Computed values

r²SCAN run on C15 LaRh2 [Fd-3m] finished: λ⟨ω²⟩ (r2SCAN, with any SOC correction) = 61 meV², α²F-weighted log-average phonon energy from r2SCAN, including any correction for SOC = 11.9 meV